Calculated properties

Within r²SCAN+rVV10, GaBiTeCl₄ (I4̄, #82) is found to have a nearest neighbours (Ga–Cl) of 2.15 Å and a nearest neighbours (Bi–Te) of 2.97 Å.